TmP5 (space group P21/m) by r²SCAN → average Tm Bader charge 1.83 e, average P Bader charge -0.37 e
Ag2Au4In3 (space group C2/m, No. 12) by r²SCAN → average Ag Bader charge 0.07 e, average Au Bader charge -0.60 e, average In Bader charge 0.75 e
Ni6Ge2As (space group P-62m, No. 189) by r²SCAN → average Ni Bader charge 0.03 e, average Ge Bader charge 0.05 e, average As Bader charge -0.29 e
ScHfRu (space group Amm2) by r²SCAN → average Sc Bader charge 1.34 e, average Hf Bader charge 0.68 e, average Ru Bader charge -2.02 e
NiPtCrO6 (space group P-31c) by r²SCAN+U → average Ni Bader charge 1.45 e, average Pt Bader charge 1.83 e, average Cr Bader charge 2.08 e, average O Bader charge -0.89 e
YZr2P3 (space group Immm) by r²SCAN → average Y Bader charge 1.75 e, average Zr Bader charge 1.79 e, average P Bader charge -1.78 e
Sr2PtAl (space group R3m, No. 160) by r²SCAN+rVV10 → average Sr Bader charge 0.94 e, average Pt Bader charge -3.04 e, average Al Bader charge 1.16 e
SnGeSe2 (space group Pmc2_1, No. 26) by r²SCAN+rVV10 → average Sn Bader charge 0.91 e, average Ge Bader charge 0.65 e, average Se Bader charge -0.78 e